Formula & Space group & Functional & Remark & Magnetic moment [μB/atom] \\
\hline
matsubaraite (Sr4Ti5Si4O22) & C2/m & r2SCAN & - & 0.00 \\
ordered Sn0.875Si0.125O2 & R-3 & r²SCANh & - & 0.00 \\
LiNbO3-type ZnGeO3 & R3c & r²SCAN+rVV10 & - & 0.00 \\
aluminum chromium tantalum oxide (Al7CrTa16O48) & Fmmm & r2SCAN & - & 0.00 \\
rubidium aluminum germanide (RbAl2Ge2) & P-3m1 & r2SCAN & - & 0.00 \\
Er-Ag-Sn compound ErAgSn & P63mc & r²SCAN+rVV10 & 4f moments left out & 0.00 \\
ordered In0.875Al0.125P & F-43m & r²SCAN+rVV10 & - & 0.00 \\
zinc indium oxide (Zn3In2O6) & P1 & r2SCAN & - & 0.00 \\